DFT results

Q: What does r²SCAN on r²SCAN+rVV10 geometries give for a W atom (in ClOW; bonded to O and Cl, and to 3 W of the surface) of reacted WOCl4 (split into ClOW (on W) and 3 × Cl (on W)) on uncovered (110) face of tungsten (coverage = 0.88/nm2) (remark: other products may be lower)?
A: The Bader charge on W in the ground state is 0.73 e, the Bader charge on W in the core-hole state, including the charge of the hole is 0.34 e and the screening electrons gained by the adsorbate with the core hole (Bader count, which overstates charge transfer) is 1.29.